| compound | system | theory | remark | final-state energy relative to the isolated neutral passivated site and gas-phase NH3 [eV] |
|---|---|---|---|---|
| a Si dangling bond (backed by two N and one O) near the interface of Si4O5N2 on Si(001) | 1.9 Å into the amorphous Si4O5N2 from interface 1, total charge 0, reaction: Si-H + NH3 → Si-NH2 + H2 | HSE06 | one path at one site in one model; an end point may not be fully relaxed; not checked against measurements | -0.14 |